Simulation summary

[DFT-r2SCAN] (001) gadolinium disulfide surface (P2₁/c, No. 14), 11.6 Å thick: electron affinity (EA) = 3.94 eV
[HLE17] BeZnTe2 (Pna21), (010) surface, 12.4 Å film: electron affinity (EA) = 3.79 eV